Computed values

Within r2SCAN, LiKRbP (P21/m, #11) is found to have a volume per atom of 29.9 Å3/atom.

Within PBEsol, CuY3Se6 (P-1, #2) is found to have a bulk modulus B_0 of 52 GPa.

Within MACE-MPA-0 (machine-learned potential), In3Rh4Sc (R-3m, #166) is found to have an elastic stiffness constant C44 of 42.82 GPa, a Poisson's ratio (Hill) of 0.339, an isotropic aggregate V_P of 4.617 km s⁻¹, a transverse wave speed c_T in a polycrystalline solid of 2.276 km s⁻¹ and a Debye characteristic temperature from elastic data of 296.7 K.

Cs2Cu2HfSe4 (C2) was studied in PBEsol (remark: doubtful: it relaxed to a cell whose proportions differ from the given one's by over 8%), where its total energy with respect to the C222 configuration with 100% unlike-atom pairs equals 126.7 meV per atom.

Within rev-vdW-DF2, BiIn2GaTe6 (Cm) (remark: doubtful) is found to have a hole eff. mass (directional harmonic avg.) of 0.427 m_0.

Ac2HfN2S2 (I4/mmm) (+3% uniaxial strain along [001], other dimensions held) was studied in MN15-L (remark: doubtful), where its hole eff. mass (directional harmonic avg.) equals 0.380 m_0.

LaFI2 (P63/mmc, #194) was studied in PBEsol+D3(BJ), where its bulk modulus B_0 equals 42 GPa.

Within TASK, PtSrBr6 (R-3m, #166) (remark: doubtful) is found to have an effective mass of electrons of 0.29 m_0.

Within HSE06, Ga2InY2N5 (I4mm, #107) is found to have a theoretical VBM–CBM gap of 1.38 eV.

BiIn3Ag12 (Im-3m, #229) (-3.6% uniaxial strain along [001], other dimensions held) was studied in MS1 (remark: doubtful: the k-mesh, or the interpolation on it, may be too coarse), where its density of states N(E) averaged over approximately E_F ± 0.4 eV equals 0.287 states/eV per atom.

AlAgMg2Te4 (I-42m, #121) was studied in PBEsol, where its Debye characteristic temperature from elastic data equals 183.6 K.

alpha-UH2O4 (+3% biaxial strain in the (100) plane) was studied in r²SCAN+D3(BJ) (remark: without LO-TO splitting), where its ω_max(Γ) equals 3571 cm⁻¹.

Within r2SCAN, SrMgAg2In2 (P-3m1) is found to have a heat of formation of -0.32 eV per atom.

Pt6MoCr (P-6m2, #187) was studied in MACE-MPA-0 (machine-learned potential), where its elastic stiffness constant C44 equals 65.75 GPa, its Poisson's ratio (Hill) equals 0.331, its isotropic aggregate V_P equals 4.473 km s⁻¹, its transverse wave speed c_T in a polycrystalline solid equals 2.250 km s⁻¹ and its Debye characteristic temperature from elastic data equals 303.7 K.

Within HSE06, GaPd5Zr (P4/mmm, #123) (-2% uniaxial strain along [001]) is found to have a theoretical VBM–CBM gap of 0.00 eV.

C6H10Cl4N4Pt (P-1, #2) (at 1 GPa) was studied in HISS, where its theoretical smallest direct gap equals 4.867 eV.

TaZrHfS6 (P3m1, #156) (at 2 GPa) was studied in rev-vdW-DF2, where its theoretical VBM–CBM gap equals 0.00 eV.

Within PBEsol, ordered Ga0.5Al0.5As0.125P0.125Sb0.75 (Cm, #8) (at 3 GPa) is found to have a density of states N(E) averaged over approximately E_F ± 0.4 eV of 0.058 states/eV per atom.

C8H26Al2N4 (P-1) (+2% biaxial strain in the (001) plane) was studied in mTASK, where its theoretical VBM–CBM gap equals 7.44 eV.

Within r2SCAN, TiMo5Nb6 (Immm, #71) is found to have a heat of formation of -0.11 eV per atom.

Co3Fe2Ni2 (R3m, #160) was studied in MEAM (force field), where its lowest ω_opt(Γ) (< 0 if imaginary) equals 63.62 cm⁻¹.

Au5VAs (P4/mmm, #123) was studied in PBEsol (remark: not the ground state), where its total magnetic moment per atom equals 0.38 μB/atom.

Sn3Pb2O8 (C2/m, #12) was studied in r2SCAN, where its bulk modulus B_0 equals 72 GPa.

AuNb (P4/mmm, #123) (+1% biaxial strain in the (001) plane) was studied in r2SCAN, where its volume per atom equals 17.5 Å3/atom.